Simulation summary

With DFT-r2SCAN, we obtain for Zr2Pt2AlBi [I-42d] a highest phonon frequency of 301 cm-1, a mean phonon frequency of 161 cm-1, a Debye temperature of the mean phonon frequency of 310 K, a widest phonon gap of 43 cm-1, a zero point energy of 30.0 meV/atom and an isochoric specific heat at 298 K of 0.175 J/(g K).

Calculations on 6H-perovskite Ba3ZrIr2O9 with DFT-r2SCAN (remark: may be too low, without LO-TO splitting) yield a highest phonon frequency of 787 cm-1.

With DFT-r2SCAN, we obtain for Mn11Pd21 [P4/mmm] a highest phonon frequency of 236 cm-1, a mean phonon frequency of 149 cm-1, a Debye temperature of the mean phonon frequency of 286 K, a widest phonon gap of 0 cm-1, a zero point energy of 27.7 meV/atom and an isochoric specific heat at 298 K of 0.268 J/(g K).

Calculations on CaAg2ZnF8 [P-1] with DFT-r2SCAN yield a highest phonon frequency of 528 cm-1, a highest longitudinal phonon frequency at gamma of 528 cm-1, a mean phonon frequency of 230 cm-1, a Debye temperature of the mean phonon frequency of 441 K, a widest phonon gap of 0 cm-1 and a zero point energy of 42.7 meV/atom.

Calculations on Ba2CoSbO6 [I4/mmm] with r2SCAN+U yield a highest phonon frequency of 710 cm-1, a mean phonon frequency of 296 cm-1, a Debye temperature of the mean phonon frequency of 567 K, a widest phonon gap of 59 cm-1, a zero point energy of 55.0 meV/atom and an isochoric specific heat at 298 K of 0.373 J/(g K).

With DFT-r2SCAN, we obtain for Sr5Nb4O15 [P-3c1] a highest phonon frequency of 851 cm-1, a highest longitudinal phonon frequency at gamma of 851 cm-1, a mean phonon frequency of 323 cm-1, a Debye temperature of the mean phonon frequency of 620 K, a widest phonon gap of 13 cm-1 and a zero point energy of 60.1 meV/atom.

Calculations on filled skutterudite BaRu4Sb12 with DFT-r2SCAN yield a highest phonon frequency of 218 cm-1, a mean phonon frequency of 138 cm-1, a Debye temperature of the mean phonon frequency of 264 K, a widest phonon gap of 0 cm-1, a zero point energy of 25.6 meV/atom and an isochoric specific heat at 298 K of 0.203 J/(g K).

With r2SCAN+rVV10, we obtain for GaS [P-6m2] a highest phonon frequency of 377 cm-1, a mean phonon frequency of 222 cm-1, a Debye temperature of the mean phonon frequency of 426 K, a widest phonon gap of 65 cm-1, a zero point energy of 41.3 meV/atom and an isochoric specific heat at 298 K of 0.438 J/(g K). In the lab, GaS (hexagonal, P63/mmc) shows a Debye temperature of 215 K.

With r2SCAN+rVV10, we obtain for Ba3BiN [P63/mmc] a highest phonon frequency of 447 cm-1, a mean phonon frequency of 120 cm-1, a Debye temperature of the mean phonon frequency of 230 K, a widest phonon gap of 43 cm-1, a zero point energy of 22.3 meV/atom and an isochoric specific heat at 298 K of 0.188 J/(g K).

Calculations on primitive-mixed CuAu Cu2ZnSnS4 with DFT-r2SCAN (remark: may be too low, without LO-TO splitting) yield a highest phonon frequency of 367 cm-1.

Calculations on Sr4Ti5Si4O22 [C2/m] with DFT-r2SCAN yield a highest phonon frequency of 1147 cm-1, a highest longitudinal phonon frequency at gamma of 1146 cm-1, a mean phonon frequency of 421 cm-1, a Debye temperature of the mean phonon frequency of 807 K, a widest phonon gap of 21 cm-1 and a zero point energy of 78.3 meV/atom.

Calculations on BaCu2GeS4 [P3121] with DFT-r2SCAN yield a highest phonon frequency of 401 cm-1, a highest longitudinal phonon frequency at gamma of 401 cm-1, a mean phonon frequency of 188 cm-1, a Debye temperature of the mean phonon frequency of 361 K, a widest phonon gap of 59 cm-1 and a zero point energy of 35.0 meV/atom.

With r2SCAN+U, we obtain for VO [Pmmn] a highest phonon frequency of 613 cm-1, a highest longitudinal phonon frequency at gamma of 613 cm-1, a mean phonon frequency of 347 cm-1, a Debye temperature of the mean phonon frequency of 667 K, a widest phonon gap of 51 cm-1 and a zero point energy of 64.6 meV/atom. As measured, VO (Fm-3m) has a Debye temperature of 614 K.

With DFT-r2SCAN, we obtain for CdAl2SeS3 [P1] a highest phonon frequency of 492 cm-1, a highest longitudinal phonon frequency at gamma of 492 cm-1, a mean phonon frequency of 238 cm-1, a Debye temperature of the mean phonon frequency of 458 K, a widest phonon gap of 47 cm-1 and a zero point energy of 44.4 meV/atom.

With r2SCAN+U, we obtain for CaLa2FeO6 [P-1] a highest phonon frequency of 680 cm-1, a mean phonon frequency of 318 cm-1, a Debye temperature of the mean phonon frequency of 609 K, a widest phonon gap of 11 cm-1, a zero point energy of 59.1 meV/atom and an isochoric specific heat at 298 K of 0.426 J/(g K).

With r2SCAN+rVV10, we obtain for KLiHfCl6 [P-31c] a highest phonon frequency of 353 cm-1, a highest longitudinal phonon frequency at gamma of 353 cm-1, a mean phonon frequency of 162 cm-1, a Debye temperature of the mean phonon frequency of 312 K, a widest phonon gap of 12 cm-1 and a zero point energy of 30.2 meV/atom.

With r2SCAN+U, we obtain for Ca3Mn2V3O12 [Ia-3d] (remark: has imaginary modes; may be too low, without LO-TO splitting) a highest phonon frequency of 854 cm-1.

Calculations on Y2NiPdO6 [P21/c] with r2SCAN+U yield a highest phonon frequency of 646 cm-1, a highest longitudinal phonon frequency at gamma of 646 cm-1, a mean phonon frequency of 343 cm-1, a Debye temperature of the mean phonon frequency of 658 K, a widest phonon gap of 11 cm-1 and a zero point energy of 63.8 meV/atom.

Calculations on YSi3 [I4/mmm] with DFT-r2SCAN yield a highest phonon frequency of 404 cm-1, a mean phonon frequency of 219 cm-1, a Debye temperature of the mean phonon frequency of 420 K, a widest phonon gap of 33 cm-1, a zero point energy of 40.8 meV/atom and an isochoric specific heat at 298 K of 0.519 J/(g K).

Calculations on Suzuki-type Li6MgBr8 with DFT-r2SCAN yield a highest phonon frequency of 356 cm-1, a mean phonon frequency of 148 cm-1, a Debye temperature of the mean phonon frequency of 283 K, a widest phonon gap of 13 cm-1, a zero point energy of 27.4 meV/atom and an isochoric specific heat at 298 K of 0.504 J/(g K).

With r2SCAN+rVV10, we obtain for Y4GeTe4 [C2/m] (remark: may be too low, without LO-TO splitting) a highest phonon frequency of 212 cm-1.

With r2SCAN+U, we obtain for double perovskite Ca2CrSbO6 a highest phonon frequency of 759 cm-1, a mean phonon frequency of 362 cm-1, a Debye temperature of the mean phonon frequency of 694 K, a widest phonon gap of 77 cm-1, a zero point energy of 67.3 meV/atom and an isochoric specific heat at 298 K of 0.546 J/(g K).

With DFT-r2SCAN, we obtain for AgZn2AlS4 [I-42m] a highest phonon frequency of 483 cm-1, a highest longitudinal phonon frequency at gamma of 483 cm-1, a mean phonon frequency of 222 cm-1, a Debye temperature of the mean phonon frequency of 426 K, a widest phonon gap of 66 cm-1 and a zero point energy of 41.3 meV/atom.

Calculations on PbCrO(BO3) [Pnma] with r2SCAN+U yield a highest phonon frequency of 1317 cm-1, a highest longitudinal phonon frequency at gamma of 1316 cm-1, a mean phonon frequency of 472 cm-1, a Debye temperature of the mean phonon frequency of 905 K, a widest phonon gap of 257 cm-1 and a zero point energy of 87.7 meV/atom.

With r2SCAN+U, we obtain for La2FeAlO6 [R-3] a highest phonon frequency of 733 cm-1, a mean phonon frequency of 338 cm-1, a Debye temperature of the mean phonon frequency of 647 K, a widest phonon gap of 37 cm-1, a zero point energy of 62.8 meV/atom and an isochoric specific heat at 298 K of 0.428 J/(g K).

Calculations on Sr4MnTiO8 [Cmmm] with r2SCAN+U yield a highest phonon frequency of 803 cm-1, a mean phonon frequency of 313 cm-1, a Debye temperature of the mean phonon frequency of 601 K, a widest phonon gap of 0 cm-1, a zero point energy of 58.3 meV/atom and an isochoric specific heat at 298 K of 0.486 J/(g K).

Calculations on MgRuIrO6 [P-31c] with DFT-r2SCAN (remark: may be too low, without LO-TO splitting) yield a highest phonon frequency of 690 cm-1.

With r2SCAN+rVV10, we obtain for Hg2Cd3SeS4 [I-4m2] a highest phonon frequency of 296 cm-1 and a highest longitudinal phonon frequency at gamma of 288 cm-1.

Calculations on K2TiHF7 [P21/m] with DFT-r2SCAN yield a highest phonon frequency of 3312 cm-1 and a highest longitudinal phonon frequency at gamma of 3304 cm-1.

With r2SCAN+rVV10, we obtain for Sr2ScGaSe5 [Cmc21] a highest phonon frequency of 303 cm-1, a highest longitudinal phonon frequency at gamma of 301 cm-1, a mean phonon frequency of 142 cm-1, a Debye temperature of the mean phonon frequency of 272 K, a widest phonon gap of 0 cm-1 and a zero point energy of 26.3 meV/atom.

Calculations on RbCuHfSe2S [Cmcm] with DFT-r2SCAN yield a highest phonon frequency of 318 cm-1, a mean phonon frequency of 142 cm-1, a Debye temperature of the mean phonon frequency of 272 K, a widest phonon gap of 0 cm-1, a zero point energy of 26.3 meV/atom and an isochoric specific heat at 298 K of 0.276 J/(g K).

Calculations on CuGa3As2Te2 [P-4m2] with r2SCAN+rVV10 yield a highest phonon frequency of 272 cm-1, a highest longitudinal phonon frequency at gamma of 271 cm-1, a mean phonon frequency of 158 cm-1, a Debye temperature of the mean phonon frequency of 303 K, a widest phonon gap of 0 cm-1 and a zero point energy of 29.4 meV/atom.